Interstitial I in IrSi (space group Pnma) (most stable site, I taken from HI with release of H2) was studied in RPBE on rescaled r²SCAN geometries (remark: not checked against measurements; the lowest interstitial has a host atom off its site, which may take a high barrier to reach; the small cell strains the interstitial, raising its energy), where its solution energy E_sol excluding zero-point energy equals 5.94 eV and its heat of solution with the ZPE correction calculated in r2SCAN equals 5.96 eV.

An O atom (bonded to 4 In; 2.84 Å from the defect) at an O vacancy (charge +2; the missing O was bonded to 3 In; nearest metals In at 2.4 Å, In at 2.5 Å, Zn at 2.8 Å, In at 3.2 Å and In at 3.4 Å) in amorphous In-Zn-O with In:Zn = 2:1 was studied in r2SCAN (remark: not checked against measurements; a learned potential made the glass; without the cell's charged background, about 0.2 eV higher per unit of positive charge; with the core hole its sign may differ), where its initial-state ΔBE(O 1s) vs. the O mean in the defect-free film equals 0.49 eV and its defect-induced initial-state shift in the O 1s binding energy of the same atom equals 0.40 eV.

A substitutional Sn impurity at the Si site paired with a substitutional As impurity at the Si site in low quartz (silica) (charge 0, spin 1/2, about C1 symmetry, nucleus: O with 1 Si at 1.63 Å and 1 As at 1.75 Å, 1.75 Å from the atom with the most spin) was studied in HSE06 (remark: this charge is never the stable one), where its net p-electron spin within the atom's projector augmented-wave sphere equals 0.042 electrons.

the gas-phase reaction TiI4 + CH3SH → Ti(CH3S)I3 + HI was studied in ωB97M-V//ωB97X-D3(BJ), where its Eckart tunneling correction factor for the highest transition state at 100 °C equals 1.1, its Eckart tunneling correction factor for the highest transition state at 200 °C equals 1, its Eckart tunneling correction factor for the highest transition state at 300 °C equals 1 and its Eckart tunneling correction factor for the highest transition state at 400 °C equals 1.

Within PBE0-D3(BJ)/SMD//B3LYP-D4, the aqueous reaction HOOCCOOH + Zr(OH)3(OZr(OH)3) → Zr(OH)3(OC(O)(C(O)(OH))) + Zr(OH)4 (undissociated molecules at 1 mol/L in pure water, no explicit solvent) (remark: checked against only a few measurements) is found to have a Δ_rG(25 °C) of -4.2 kJ/mol.

a near-interface Ga vacancy in an a-HfO2/a-InGaZnO4 stack (1.0 Å into the amorphous InGaZnO4 from interface 1) was studied in HISS (remark: one site in one model; shallow levels aren't counted; the defect moves or rebonds away from this site; includes a wider rearrangement of the stack; a broken-symmetry spin state), where its stable charge state at the a-InGaZnO4 VBM equals 4 e and its equilibrium charge state at E_F = E_C in a-InGaZnO4 equals -3 e.

Within HSE06, a substitutional Zn impurity at the Hf site in HfZrO4 (HZO) (space group Pc) (net spin 1 μB at charge -1 and 0 μB at charge -2) (remark: one charge is never the lowest (negative U); such values missed their lab check) is found to have a luminescence band width at 0 K for capture of an electron by the defect with charge -1 of 0.56 eV.

Within HSE06 on r²SCAN geometries, a Zn atom (bonded to 4 O; 2.52 Å from the defect) at an O vacancy holding two H (charge +2; as one H on metal and a hydroxyl; the missing O was bonded to 2 In and 2 Zn; nearest metals Zn at 1.9 Å, In at 2.2 Å, In at 2.5 Å, Zn at 2.6 Å and Ga at 3.3 Å) in amorphous In-Ga-Zn oxide (In:Ga:Zn = 1:1:2) (remark: such values missed their lab check; a learned potential made the glass) is found to have a zinc-67 quadrupolar coupling C_Q of 19.3 MHz.

An O atom (bonded to 1 Ga and 2 Zn at 1.83 to 1.95 Å) in amorphous Ga-Zn oxide (Ga:Zn = 1:2) (defect-free, quenched sample 3) was studied in r²SCAN with semicore states (remark: such values missed their lab check; a learned potential made the glass; the sign means little, as η is near 1), where its ¹⁷O NMR quadrupolar coupling parameter C_Q equals 4.40 MHz.

An ordered monolayer of the amine C4H11N (R-NH2 → RNH2*, R = butyl) on bare tetragonal W2N(001), of the β-Mo2N type (3.64 molecules per nm², 2 per cell) was studied in BEEF-vdW on rev-vdW-DF2 geometries (remark: this kind of calculation missed its lab check; such changes were mostly too negative), where its work function change upon coating equals -1.99 eV.

an H interstitial defect near the HfO2–GaN(0001) interface (0.1 Å into the GaN from interface 2, the N face, (000-1), of GaN against HfO2, bonded to 1 N at charge +1, bonded to 2 Hf at charge -1) was studied in HSE06 (remark: one site in one model), where its total spin magnetization in charge state -1 equals 0.00 μB, its distance from the H atom to its nearest bonded neighbor, Hf, in the -1 charge state equals 1.897 angstrom and its IAO charge of the H atom, charge state -1 equals -0.24 e.

Within r2SCAN, a Ga atom (bonded to 4 O; 2.60 Å from the defect) at an O vacancy with one H 3.3 Å away (charge -1; as H on metal; the missing O was bonded to 2 Ga and 1 Zn; the metals nearest to the vacant site are In at 1.5 Å, Ga at 1.8 Å, Zn at 2.1 Å, In at 3.2 Å and Ga at 3.3 Å) in amorphous In-Ga-Zn oxide (In:Ga:Zn = 1:2:1) (remark: not checked against measurements; a learned potential made the glass; metals trap two of the electrons, and in HSE06 such forms are almost never as stable as charge +1; without the cell's charged background, about 0.2 eV higher per unit of positive charge; with the core hole its sign may differ) is found to have an initial-state ΔBE(Ga 1s) vs. the Ga mean in the defect-free film of -0.17 eV and a defect-induced initial-state shift in the Ga 1s binding energy of the same atom of 0.02 eV.

Within rev-vdW-DF2, the reaction Mo(PhMe)2* → Mo(cyclo[C(CH2)CHCHCHCHCH])(PhMe)* + H* on Mo(110) precovered with 1.1 PhMe per nm² (1.75 nm² cell) (remark: this method missed its lab check on clean surfaces' barriers; the barrier may be far too high, as the path may not begin at the reactant's lowest pose) is found to have an E_TS − E_IS, with the adsorbed reactant as initial state of 0.41 eV and a coverage-induced shift of the transition-state energy from its clean-surface value, both relative to the gas phase of 0.35 eV.

Within r2SCAN, P diffusion along the coincidence interface of Cu(111) with Ta-terminated WC-type TaN(0001) (matched at 4:3 surface cells, rotated by 30°, TaN strained by -0.6% and -0.6%) (remark: this method missed its lab check; an idealized interface) is found to have a ΔE_seg (reference: most stable solute site in bulk Cu, negative = segregation favored) of -0.81 eV.

the reaction Si3H8* → SiH3SiH2* + SiH3* on Ni-terminated δ-Ni2Si(100) (axes b < a < c) precovered with 5.7 Cl per nm² (1.05 nm² cell) was studied in harmonic transition-state theory on RPBE//rev-vdW-DF2 (remark: only an estimate, as no saddle converged), where its log10 of the reactive sticking coefficient at 300 °C, neglecting site blocking by the layer equals -13.9.

substitutional point defect Ru_N in an unsupported h-BN monolayer was studied in dielectric-dependent range-separated hybrid r²SCAN, where its thermodynamically stable charge state with the Fermi level at mid-gap equals 0.00 e, its highest thermodynamically stable charge state equals 1 e and its lowest stable charge state equals -1 e.

Atomic site-swapping disorder in Cu2Al3 (space group P-3m1) (long-range order parameter 0.75, where 1 is ordered and 0 random, atoms at rest, averaged over directions) was studied in r²SCAN + Kubo-Greenwood on PBEsol geometries (remark: not checked against measurements; a cell changed shape, which a film might not allow), where its electrical resistivity in the T → 0 limit equals 40.2 μΩ·cm.

a single Ru adatom at an A step (with a square microfacet), with Si in every third site of its edge, of Ru(0001) was studied in PBEsol (remark: the same calculation in r2SCAN+rVV10 missed its lab check on barriers; a lower route may have been missed; functionals disagree on its spin; the added element's arrangement is assumed), where its hop barrier on the terrace at the top of the step equals 0.727 eV.

Within PBEsol on HSE06 geometries, a substitutional Li impurity at the Ga site paired with a substitutional Al impurity at the Ga site in hexagonal gallium nitride (charge 0, spin 1, about C1 symmetry, nucleus: Al with 4 N at 1.84 to 1.92 Å, part of the defect, 3.86 Å from the atom with the most spin) is found to have a quadrupole coupling constant C_Q(²⁷Al) of -5.04 MHz and a spin density integrated over the atom's Voronoi cell of 0.000 electrons.

Within PBEsol on HSE06 geometries, a substitutional Sr impurity at the Hf site paired with a substitutional Sr impurity at the Hf site in HfO2 (hafnium oxide) (space group Pca21) (charge 0, spin 1, about C1 symmetry, nucleus: Hf with 7 O at 2.02 to 2.27 Å, 4.01 Å from the atom with the most spin) (remark: the electron may be partly the host's own; the isotropic part lacks core polarization) is found to have a Hf-177 isotropic HFCC of 9.59 MHz and a dipolar ¹⁷⁷Hf hyperfine coupling constant T (A∥ = a_iso + 2T) of 3.39 MHz.

the aqueous cleavage of the Ge-O bond of Ge(GeH3)3-OGeH3 (a cluster model of germanium's native oxide) by acid hydrolysis with H3O⁺ (3 further explicit waters, etchant at 1 mol/L, associative path) was studied in ωB97M-V/SMD//B3LYP-D4 (remark: this method missed its lab check; no saddle was found, so a constrained structure stands in for it), where its relative electronic energy of TS1 (Ge–O bond forming, separated reactants = 0) equals -36.2 kJ/mol.

Within PBEsol ΔSCF on r²SCAN+rVV10 geometries, an I atom (bonded to Hf, and to Co and Si of the surface; one of 2 alike) of intact adsorbed HfI4 on bare CoSi2(111), ending in a Si-Co-Si trilayer (coverage 0.91 per nm²) (remark: its lab check passed, but had no case like this; at best metastable, as a reacted form is lower) is found to have an E_B(I 3d5/2) (E_F = 0, calibrated to one experimental line) of 619.86 eV.

the reaction SiH4* → SiH3* + H* on Si-terminated NbSi2(10-12) precovered with 16.9 Nb per nm² (1.53 nm² cell) was studied in optB88-vdW//rev-vdW-DF2 (remark: the same calculation in rev-vdW-DF2 missed its lab check on clean surfaces' barriers; the surface itself rearranges; counts from the reactant's rearranged layer; the layer is metastable), where its transition-state energy relative to the gas-phase reactant equals -2.18 eV.

Within LAK on r²SCAN geometries, a Ga atom (bonded to 4 O at 1.82 to 1.91 Å) in amorphous In-Ga-Zn oxide (In:Ga:Zn = 3:2:1) (defect-free, quenched sample 5) (remark: such values missed their lab check; a learned potential made the glass) is found to have a ⁷¹Ga quadrupolar coupling constant C_Q of -17.4 MHz.

Within r²SCAN ΔSCF, a substitutional Si impurity at the Y site paired with a substitutional F impurity at the O site in cubic yttrium oxide (charge -2, on the Y site with 6 O at 2.25 to 2.33 Å, atom: Si with 2 O at 1.77 to 1.79 Å, part of the defect) (remark: such values missed their lab check; the frozen core may make Si's shifts 10 to 20% too large) is found to have a ΔE_B(Si 2p) relative to Si_Y (q = +1) of -4.00 eV, an initial-state contribution to the Si 2p core-level shift relative to substitutional Si on the Y site in charge state +1 of -2.88 eV and a final-state relaxation contribution to the Si 2p BE shift (reference: Si on the Y sublattice at charge +1) of -1.12 eV.

An In atom (bonded to 4 O at 2.11 to 2.19 Å and 1 S at 2.57 Å; bonded to the added S; 0.8 Å into the amorphous Al2O3 from the interface) at an O vacancy with added S (charge +2; 1.6 Å into the amorphous InGaZnO4 from the interface) in a stack of amorphous Al2O3 on amorphous InGaZnO4 was studied in r²SCAN ΔSCF on HSE06 geometries (remark: atoms' shifts narrowly missed their lab check; one small model of the interface), where its ΔE_B(In 3d) relative to the same atom in the defect-free system equals 0.53 eV.

Within HSE06, a substitutional B impurity at the Si site paired with a substitutional Al impurity at the Si site in zinc-blende silicon carbide (in its lowest form at each charge) (remark: the pair may not be bound; not checked against measurements) is found to have a (1−/2−) CTL above the VBM of 1.03 eV, a d(E_T − E_V)/dp, -1/-2 level of 3 meV/GPa and a d(E_C − E_T)/dp, -1/-2 level of -6 meV/GPa.

Mg/Nb co-substituted Pca2₁ Hf0.5Zr0.5O2 (Mg on 6.25% of cation sites, Nb on 12.5% of cation sites) (stress-free, one quasi-random Hf13Zr13Nb4Mg2O64 cell, uniform polarization reversal through the tetragonal structure) was studied in PBEsol (remark: the same calculation in r2SCAN+rVV10 missed its lab check; the tetragonal structure is distorted; real films switch at far lower fields), where its homogeneous-switching coercive field from the path's steepest slope, forward equals 9.8 MV/cm and its E_c (intrinsic, max. path slope, backward) equals 12.0 MV/cm.

Within optB86b-vdW on r²SCAN geometries, Ta diffusion via vacancies in ZrC (zirconium carbide) (space group Fm-3m) (on Zr's site, paired with a vacancy of Zr) (remark: the same calculation in r2SCAN missed its lab check; a lower path may be missing) is found to have a Q at fixed vacancy concentration of 5.34 eV.

the antiparallel heterobilayer of CdCl2 (top) and HfSe2 (bottom) at the halfway point of the slide from AbC AcB to AbC BaC (sites lettered from the bottom, anions in capitals, strained to a common lattice) was studied in HSE06-D3(BJ) on r²SCAN+rVV10 geometries (remark: not checked against measurements; sensitive to the layer spacing, which this method didn't relax), where its energy difference relative to the AbC AcB stacking configuration equals 21.68 meV per unit cell.

Within HISS + one-dimensional multiphonon theory with HSE06 coupling, a substitutional Mo impurity at the Al site in corundum (alumina) (net spin 0 μB at charge -3 and 1 μB at charge -4, in a metastable form at charge -3) (remark: a lower electronic state was found; an unsure charge correction; the repulsion is overstated; depends on where the coupling is taken; such values missed their lab check badly, and real capture can be far faster) is found to have a σ_n(T = 300 K) for direct multiphonon capture of an electron at a defect of charge -3 of 2.9e-23 cm².

A Si atom (in H2ISi; bonded to 2 H and I, and to O of the surface) of reacted SiH2I2 (split into H2ISi (on O) and I (on La)) on La2O3(0001) (hexagonal, hydroxylated, 10.0 OH/nm²) (coverage 0.83 per nm²) was studied in r²SCAN on r²SCAN+rVV10 geometries (remark: one of several forms of this termination; the surface is metastable, as it has a lower form; other products may be lower), where its ground-state Bader charge of Si equals 2.68 e.